Computed values

Ag2Hg6Sr (Immm, orthorhombic), constrained to the SrMg2Hg6 lattice by DFT-HSE06 -> electronic density of states near the Fermi level (within about 0.2 eV) 0.340 states/eV per atom
CrF4Pb (C2/m, monoclinic) by optPBE-vdW -> hole conductivity effective mass (directional harmonic mean) 3.949 m₀, maximum site-projected spin moment 3.630 Bohr magnetons
Hg3PbSTe3 (Pmm2, orthorhombic) by MVS -> electron band mass 0.26 m₀
CoNi4Pd2 (Imm2, orthorhombic) by GAM -> computed VBM–CBM gap 0.00 eV
AuF5Pb (P-1, triclinic) by PBE0+SOC -> computed VBM–CBM gap 3.08 eV
Ge3O8Pb (Immm, orthorhombic) by DFT-HSE06 -> computed lowest direct bandgap 2.292 eV
Ga2Al4N3P3 (P3m1) by PET-MAD-S 1.6 (machine-learned potential) (remark: without LO-TO splitting) -> top zone-centre optical mode 785 cm⁻¹
Ga2MgMnRu4 (P4/mmm, tetragonal) by PBEsol+DMFT -> largest screened d-shell local moment in the paramagnetic phase 2.778 Bohr magnetons, max. instantaneous d moment 3.117 Bohr magnetons
Ni2RuSi4V2 (P3m1, trigonal) by DFT (LDA) -> cell volume per atom 13.7 Å³ per atom
Cl3CuSn (Pm, monoclinic) by MACE-MPA-0 (machine-learned potential) -> cell volume per atom 30.0 Å³ per atom
SiTaV (P4/nmm, tetragonal) by DFT-PBEsol -> electronic density of states near the Fermi level (within about 0.2 eV) 0.544 states/eV per atom, elastic stiffness coefficient c11 249.7 GPa, elastic stiffness coefficient c12 261.8 GPa, elastic stiffness coefficient c13 126.1 GPa, elastic stiffness coefficient c33 424.7 GPa, elastic stiffness coefficient c44 124.8 GPa
TiTaFeCo (F-43m) by DFT-PBEsol -> lowest optical-branch frequency at the BZ center (negative for an imaginary mode) 194.2 cm⁻¹